Compound  Case  Functional  Remark  In 3d binding energy relative to the average for indium in the defect-free film [eV]
amorphous InGaZnO4 (cooled at 3 K/ps)  In atom (with a share of the trapped electrons; neighbours O at 2.13, 2.20, 2.23, 2.35 and 2.46 Å; nearest metal Ga at 2.72 Å; 3.21 Å from the defect) at interstitial H (charge -1; as a hydroxyl; nearest metals Ga at 2.6 Å, Ga at 2.6 Å, Zn at 3.1 Å, Zn at 3.1 Å and Zn at 3.2 Å)  LAK ΔSCF on r2SCAN geometries  not checked against measurements; a learned potential made the glass; metals trap two of the electrons, and in HSE06 such forms are almost never as stable as charge +1; includes a lasting rearrangement of the glass; without the cell's charged background, about 0.2 eV higher per unit of positive charge  -0.26